Task: estimate the r²SCAN result for Ca3MgSn in Cmcm.
Answer: mean Bader effective charge QB of Ca 1.20 e, mean Bader effective charge QB of Mg -0.89 e and mean Bader effective charge QB of Sn -2.70 e

Q: What does r²SCAN give for Zr3P in Pnma?
A: The mean Bader effective charge QB of Zr is 0.70 e and the mean Bader effective charge QB of P is -2.10 e.